Computed values

RPBE//rev-vdW-DF2 predicts that SiHCl3(ads) → SiHCl2(ads) + Cl(ads) on Si-terminated IrSi(011), axes b < a < c, at an Ir precoverage of 19.1 nm⁻² (supercell area of 1.57 nm²) (remark: the surface itself rearranges; the clean surface's value is doubtful; the saddle is mainly another motion than the bond's breaking; it binds differently on the clean surface) has a ΔETS relative to the clean surface (gas-phase reference for both) of 0.31 eV.
r2SCAN gives an O atom (bonded to 1 In, 1 Ga and 2 Zn; 3.09 Å from the defect) at an O vacancy (charge 0; the missing O was bonded to 2 In, 1 Ga and 1 Zn; nearest metals Zn at 1.7 Å, Ga at 1.7 Å, In at 2.4 Å, In at 2.4 Å and Ga at 3.3 Å) in amorphous oxide with a metal composition of In:Ga:Zn = 4:1:1 (remark: not checked against measurements; a learned potential made the glass; with the core hole its sign may differ) an initial-state oxygen 1s core-electron binding energy minus its mean value in the film without defects of 0.07 eV and a change in the atom's initial-state O 1s binding energy on introducing the defect of -0.07 eV.
rev-vdW-DF2//r²SCAN+rVV10 predicts that the reaction O-H* + InMe3 → O-InMe2* + CH4 (first ligand exchange) on Ge(100)-(2×1) with each dimer carrying OH on one atom and H on the other, OH always on the same side of the row (1.28 nm² supercell) (remark: r2SCAN+rVV10 missed its lab check on barriers) has a forward reaction barrier from the adsorbed state of 0.74 eV, a transition-state energy relative to the separated reactants of -0.15 eV, an activation energy of the reverse reaction starting from the adsorbed products of 1.63 eV and an overall reaction barrier, maximum energy rise from any state to a subsequent state, including product desorption of 0.74 eV.
r²SCAN+rVV10 with HSE06 band edges gives interstitial Pt in zinc-blende CdTe (F-43m) (remark: a lower state may be missing; spin-orbit coupling matters here, and is left out; less sure for a partly filled d or f shell) a (+1/0) thermodynamic transition level above the valence band edge of 0.45 eV and a (+1/0) thermodynamic transition level below the conduction band edge of 1.13 eV.
r2SCAN predicts that a Ga atom (bonded to 4 O; 2.84 Å from the defect) at interstitial H (charge +1; as a hydroxyl; nearest metals Ga at 2.5 Å, In at 2.5 Å, Ga at 2.8 Å, Zn at 2.9 Å and In at 2.9 Å) in amorphous oxide with a metal composition of In:Ga:Zn = 2:1:3 (remark: such values missed their lab check; a learned potential made the glass) has a C_Q(⁷¹Ga) of -11.7 MHz and an EFG asymmetry parameter η of 0.64.
r²SCAN+rVV10 on rev-vdW-DF2 geometries gives an ordered monolayer of the alcohol C10H5F17O (R-OH → RO* + H*, R = 1H,1H,2H,2H-perfluorodecyl, H* on a surface anion) on pristine m-ZrO2(-111) (remark: this kind of calculation missed its lab check; at one density or more, protons moved, so the layer isn't quite the equation's product) a coverage Γ with the lowest energy per adsorbed molecule (2.25 or 3.38) of 2.25 molecules/nm².
r²SCAN+rVV10 gives the etch step (*Si)(*SiH)2SiCl + Cl2(g) → (*SiH)2SiCl2 + *SiCl (Cl2 breaking the Si-Si back bond) on hydrogen-terminated silicon (110) with one Si-H bond per top-layer atom (cell area 1.25 nm²) a change in outward dipole moment per cell after the reaction step and removal of any gaseous product, relative to the surface before the step of -0.22 e Å.
ωB97X-D3(BJ) predicts that the reactant complex of the gas-phase protolysis Ti(N(CH3)2)3Cp + HCOOH → Ti(N(CH3)2)3(HCOO) + CpH (singlet) has a Ti–C distance (bond broken in the reaction) of 2.36 Å, a Mayer bond order (MBO) of the Ti–C bond cleaved during the reaction of 1.95, a H–O distance (bond broken in the reaction) of 1.06 Å, a Mayer bond order (MBO) of the H–O bond cleaved during the reaction of 0.78, a r_Ti–O (bond formed during the reaction) of 3.75 Å and a Mayer bond order of the new Ti–O bond made by the reaction of 0.03.
HSE06 ΔSCF on r²SCAN geometries predicts that a defect pair of Ga-site Zn and Ga-site Al in wurtzite GaN (charge -1, atom: Zn with 4 N at 2.02 to 2.03 Å, part of the defect) (remark: such values missed their lab check, which had only other elements) has a Zn 2p XPS chemical shift vs. Zn on the Ga site (q = -1) of 0.04 eV.
DD-r²SCAN predicts that an Al self-interstitial in alpha-Al2O3 (R-3c, No. 167) (spin magnetic moments of 0 and 1 μB in charge states +3 and +2, respectively) (remark: one charge is never the lowest (negative U); from an extrapolated curve; such values missed their lab check) has a reorganisation energy λ for q = +2, starting at the q = +3 equilibrium geometry of 3.27 eV and a SHR in charge state +2, from the geometry of charge state +3 of 53.
rev-vdW-DF2//r²SCAN+rVV10 gives the removal of one surface atom as NH3(g) on AlN(10-10), with one NH2 on each top Al and one H on each top N, after adsorbing 2.2 HF per nm² (0.93 nm² cell) (remark: not checked against measurements; an upper bound) a lowest removal energy found among the sites, with any ligands supplied by the surface of 0.45 eV.
RPBE//r²SCAN+rVV10 predicts that the reaction Zn(HCOO)2* → Zn(HCOO)2(g) at the added Zn atom (originally bonded to 5 F) on ZnF2(110) with one added ZnF2 unit (1.65 nm² cell) (remark: not checked against measurements) has a desorption energy (E_des) of the etch product of 0.76 eV.
ωB97M-V/SMD//B3LYP-D4 gives the fourth transition state in the aqueous cleavage of the Ge-N bond of GeF3-NHGe(OH)3 (a cluster model of the oxidised surface of a nitride of Ge) by water (3 further explicit waters, in pure water, associative path; at this point: Ge-O forms) a Wiberg bond index of the Ge–N bond to the leaving group of 0.50, a charge of the central Ge in Knizia's intrinsic atomic orbital scheme of 1.85 e, an IAO atomic charge on the departing N atom of -0.89 e and a WBI(Ge–O, forming) of 0.04.
PBE0-D3(BJ) on r²SCAN+rVV10 geometries predicts that the reaction Si-O + HCl → Si-Cl + H-O of one molecule with one Si-O bond in glassy Hf2Si2O5N2 (at one 1.6 Å bond picked for a low transition state and for a low product, with the attacked Si bonded to 3 O and 1 N, and the leaving O to 1 Si and 1 Hf at an angle of 137° to the bond) (remark: barely checked against measurements; a learned potential made the glass; probably about 0.2 eV too low, to judge by coupled cluster on molecules; the search is unsure in glasses with a metal; the attacked bond doesn't fully break; a higher saddle may lie on the way) has an energy of the transition state with respect to the separated reactants (free molecule and glass) of 0.52 eV.
TASK gives a silicon vacancy near the interface of pseudomorphic silicon on Si0.75Ge0.25(001) (7.6 Å from interface 1 on the Si0.75Ge0.25 side, at a site with 1 Ge and 3 Si nearest neighbours) (remark: one site in one model; shallow levels aren't counted; a broken-symmetry spin state) a charge state with minimum formation energy at the Si0.75Ge0.25 VBM of 0.00 e and a favored charge state under n-type-limit conditions, EF = EC of Si0.75Ge0.25 of -2 e.
r²SCAN+rVV10//rev-vdW-DF2 predicts that the reaction Ru(C6H6)(chd)* + O* → Ru(cyclo[CCHCHCHCHCH])(chd)* + OH* on Ru(10-11) (chd: 1,3-cyclohexadiene) (remark: this method puts whole depositions too far uphill; an adsorbate's ring lies on the surface, and has nearly left its metal) has a surface reaction energy ΔE, each adsorbate in its own cell of -2.83 eV.
HSE06 on r²SCAN geometries gives selenium-doped 4H-SiC (P6_3mc) containing 1.3×10²¹ cm⁻³ of substitutional Se_C (2.78% of that sublattice) (neutral periodic dopants at a hexagonal site (4 Si neighbours), undoped r2SCAN lattice, m site symmetry, no spin-orbit) (remark: not checked against measurements; another form is close in energy, and other methods may prefer it) a theoretical centre of gravity of the impurity band in the band gap above the top of the valence band of 2.13 eV, a theoretical energy of the in-gap impurity band bottom with respect to the valence band edge of 1.90 eV, a theoretical upper edge of the in-gap impurity band relative to the VBM of 2.33 eV, an occupancy of the in-gap impurity band of 100 %, a projection of the in-gap impurity band onto the Se atom of 3 % and a fraction of the in-gap impurity band localized on the nearest neighbors of Se of 25 %.
HSE06 on r²SCAN+rVV10 geometries gives a free-standing (101) film of 6 cation layers cut from polar orthorhombic (Pca21) Hf0.5Zr0.5O2 (polar axis c, Hf and Zr in alternate planes, with 1 × (F⁻ added on the positive face and O replaced by F on the negative face) per 37 Å² cell) (remark: not checked against measurements; the bare film is only metastable) a per-pair energy of placing charges on the bare film's surfaces by reaction with HF and elimination of H2O (negative means energetically favourable) of -3.559 eV and a shift in bulk-based ionization potential from the bare-slab value (averaged over both surfaces) of 0.44 eV.
r²SCAN+rVV10//rev-vdW-DF2 predicts that AlH3(N(CH3)3) adsorbed on Al/Sc-terminated Al3Sc(111) precovered with 2.5 acac per nm² (2.03 nm² cell, acac: acetylacetonate) (remark: the same calculation in rev-vdW-DF2 missed its lab check on clean surfaces; it may split as it lands; an adsorbed state may be short-lived; the clean surface's cell may differ in width) has a change in adsorption energy relative to the clean surface (positive = weaker binding) of 0.74 eV.
ωB97M-V//ωB97X-D3(BJ) gives the gas-phase dissociative ionization e⁻ + Mo(vtms)(CO)5 → Mo(CO)5 + SiMe3(vinyl)⁺ + 2 e⁻ (vtms: vinyltrimethylsilane) (remark: not checked against measurements) a thermodynamic energy threshold E_thr at 0 K of 10.35 eV.
r²SCAN ΔSCF gives an O atom (of a hydroxyl; neighbours Ga at 1.83 Å (which has 4 O), Zn at 1.95 Å (4 O); H at 0.996 Å; 1.0 Å from the defect) at interstitial H (charge -1; as a hydroxyl; nearest metals Ga at 2.4 Å, Zn at 2.5 Å, Zn at 2.5 Å, Ga at 2.8 Å and Ga at 3.0 Å) in Ga-Zn-O in the amorphous phase (Ga:Zn at. ratio 1:1) (remark: a learned potential made the glass; metals trap two of the electrons; without the cell's charged background, about 0.2 eV higher per unit of positive charge) an O 1s binding energy relative to the average for oxygen in the defect-free film of 0.95 eV.
r²SCAN on r²SCAN+rVV10 geometries predicts that a C atom (in C6H18ClSb2Si2; bonded to 3 H and Si; one of 6 alike) of the adsorbed product of the step O-SbCl2* + Sb(SiMe3)3 → O-SbCl(Sb(SiMe3)2)* + SiMe3Cl (earlier: SbCl3 binds at O-H and loses Cl as HCl) on OH-terminated α-cristobalite SiO2(101) bearing 4.9 single Si–OH groups per square nanometer (coverage 0.61 × 10¹⁴ cm⁻²) (remark: the product may have lower forms; less sure, as electrons probably drifted into a level that the hole pulls down) has a final-state Bader charge of C, including the core-hole charge of -1.41 e and a change in adsorbate Bader electron population from the ground state to the core-hole state (overestimates electron transfer) of 0.09.
RPBE on rescaled rev-vdW-DF2 geometries gives substitutional Nb at the Ti site 4.0 Å below the Al-terminated Al3Ti(110) surface (remark: the same calculation in rev-vdW-DF2 missed its lab check on pure metals) a reaction energy ΔE for host + Nb(s) → Nb-substituted host + Ti(s) of -0.11 eV.
rev-vdW-DF2 gives the reaction SiH3CH3* → SiH2CH3* + H* on Ni/Si-terminated NiSi(111) precovered with 1.9 (Cp) per nm² (1.54 nm² cell) (remark: this method missed its lab check on clean surfaces' barriers) a reverse Ea relative to isolated adsorbed products of 1.42 eV.